Computed values

AlH(N(CH₃)₂)2 adsorbate on the Al/Ni-terminated NiAl(110) slab by rev-vdW-DF2 (remark: this method missed its lab check) -> surface binding energy of the adsorbate, E_b (negative if bound) -2.67 eV, formation energy relative to Al(s), CH₄(g), NH₃(g) and H₂(g) 0.98 eV